Calculated properties

Q: What does r²SCAN give for ScIrH in P4/mmm (element: H)?
A: The energy above hull (E_hull) of the H-free host framework is -122 meV/atom.